Crystal & Symmetry & System & Method & Remark & Formation enthalpy [eV per atom] \\
\hline
PtNi$_2$PdGe$_2$Si$_2$ & No. 6 & - & DFT-PBE & doubtful: it includes the strain energy of another functional's geometry & -0.43 \\
FeCl2 & - & sheet & DFT-r2SCAN & - & -1.07 \\
yttrium aluminum nitride (Y$_3$AlN$_4$) & No. 215 & - & PET-MAD-S 1.6 (machine-learned potential) & - & -1.55 \\
hafnium nickel silicide (HfNi$_2$Si$_2$) & No. 139 & - & DFT-PBEsol & doubtful: it includes the strain energy of another functional's geometry & -0.83 \\
TiMoN2 & P-3m1 & - & revPBE & - & -1.03 \\
Cd$_4$SbB$_3$O$_{10}$ & No. 8 & - & MACE-MPA-0 (machine-learned potential) & - & -1.83 \\
HgAsSe$_3$ & No. 12 & - & PBE+D3(BJ) & - & 0.01 \\
Sn$_2$CGe & No. 187 & - & rev-vdW-DF2 & - & 1.12 \\
ordered Sn$_{0.75}$Si$_{0.25}$O$_2$ & No. 148 & - & MACE-MPA-0 (machine-learned potential) & - & -1.88 \\
GaBNAs & No. 156 & - & MACE-MPA-0 (machine-learned potential) & - & -0.20 \\
Pb3Se2Te & P-3m1 & - & MS2 & doubtful: it includes the strain energy of another functional's geometry & -0.47 \\
cadmium mercury telluride (Cd$_5$HgTe$_6$) & No. 156 & - & DFT-PBE & doubtful: it includes the strain energy of another functional's geometry & -0.39 \\
strontium bismuth tantalum oxide (Sr$_2$BiTaO$_6$) & No. 25 & - & MACE-MPA-0 (machine-learned potential) & doubtful: it includes the strain energy of another functional's geometry & -2.60 \\
CrSiO4 & No. 65 & - & DFT-PBEsol & - & -2.36 \\
ScCoGa5 & P4/mmm & - & DFT-PBEsol & doubtful: it includes the strain energy of another functional's geometry & -0.50 \\
cesium rubidium magnesium fluoride (CsRbMg$_2$F$_6$) & No. 187 & - & PET-MAD-S 1.6+D3(BJ) (machine-learned potential) & - & -3.52 \\
ZrSiS & No. 129 & - & DFT-PBE & - & -1.22 \\
Zr$_3$Mo$_3$C$_2$N$_4$ & No. 164 & - & DFT-PBEsol & - & -0.50 \\
LaLuTaNbO$_8$ & No. 3 & - & MS2 & doubtful: it includes the strain energy of another functional's geometry & -3.33 \\
hafnium vanadium nitride (Hf$_3$VN$_4$) & No. 44 & - & TPSS & doubtful: it includes the strain energy of another functional's geometry & -1.57 \\
GeTa$_2$C$_2$Sn & No. 156 & - & DFT (LDA) & - & 0.40 \\
HgZnS2 & P3m1 & - & DFT-PBEsol & - & -0.46 \\
NbPbSi$_2$Ge$_4$ & No. 6 & - & DFT-r2SCAN & doubtful: it includes the strain energy of another functional's geometry & 0.23 \\
Ru-Pt compound Ru$_3$Pt$_2$ & No. 164 & - & DFT (LDA) & doubtful: it includes the strain energy of another functional's geometry & 0.82 \\